Simulation summary

## wurtzite AlN in P63mc, Ge on Al's site next to a vacancy of Al, charge +1, spin 3/2, about Cs symmetry, nucleus: Al with 4 N at 1.87 to 1.88 Å, 1.88 Å from the atom with the most spin, mean of 2 alike
HSE06 results
remark: the isotropic part lacks core polarization
isotropic ²⁷Al hyperfine coupling a: -9.43 MHz
axial ²⁷Al hyperfine coupling b (A∥ = a + 2b): 0.43 MHz

## alpha-Al$_2$O$_3$ in #167, Ca–Zr defect pair (Ca$_\text{Al}$–Zr$_\text{Al}$), charge +2, spin 1, about C1 symmetry, nucleus: Al with 6 O at 1.80 to 2.03 Å, 1.97 Å from the atom with the most spin, mean of 2 alike
PBEsol on HSE06 geometries results
remark: the isotropic part lacks core polarization
isotropic ²⁷Al hyperfine coupling a: -6.46 MHz
axial ²⁷Al hyperfine coupling b (A∥ = a + 2b): -0.31 MHz